{"compound": "LaTiAs2", "space_group": "R-3m", "method": "GGA-PBEsol", "volume [Å³/atom]": 21.8}
{"compound": "BaMg", "space_group": "Pmma", "method": "HSEsol", "volume [Å³/atom]": 40.8}
{"compound": "HgZnSe2", "space_group": "Cm", "system": "at 4 GPa", "method": "PET-OMat-S+D3(BJ) (machine-learned potential)", "remark": "without LO-TO splitting", "highest zone-center phonon [cm-1]": 246}
{"compound": "SrMg2Bi2", "space_group": "I4/mmm", "system": "(001) plane strained biaxially by +1%", "method": "MN12-SX", "calculated smallest direct gap [eV]": 0.820}